Calculated properties

Hf in #225 by PBE => density of states within about 0.2 eV of the Fermi level 1.522 states/eV per atom, mean Fermi velocity 4.346 10⁵ m/s
BaSrAu₁₀ in #191, -1.6% uniaxial strain along [0001] by PBEsol => volume 21.0 Å³/atom
Ni4GeSi3 in Pm by PET-OMat-S (machine-learned potential) => energy of formation -0.42 eV/atom
Sn2CGe in P3m1 by PBEsol => density 6.160 g/cm³, mean distance to the nearest neighbour 2.342 Å, lattice constant a 3.905 Å, lattice constant c 13.15 Å, mean distance from the Sn site to its first shell of neighbours 2.382 Å